Calculated properties

Y<sub>5</sub>O<sub>4</sub>(SeO<sub>3</sub>)<sub>2</sub>Cl<sub>3</sub> [C2/m]; r2SCAN; mean electron effective mass: 1.80 electron masses
Dy<sub>3</sub>GaO<sub>6</sub> [Cmc2<sub>1</sub>]; r2SCAN; elastic constant (C11): 275 GPa; elastic constant (C12): 86.4 GPa; elastic constant (C13): 98.1 GPa; elastic constant (C22): 261 GPa; elastic constant (C23): 96.4 GPa; elastic constant (C33): 321 GPa
WTe<sub>2</sub> [P-6m2]; r²SCAN+rVV10; gap slope with pressure: -64.9 meV/GPa; computed gap slope with log volume: 1.93 eV; computed least direct gap slope with log volume: -0.88 eV; hydrostatic bulk modulus: 29.7 GPa
BaPtAg [P-6m2]; r2SCAN; shear modulus: 18.1 GPa; Young's modulus: 49.0 GPa; Poisson ratio: 0.36; density: 8.92 g/cm³; hydrostatic bulk modulus: 52.9 GPa; universal anisotropy index: 0.76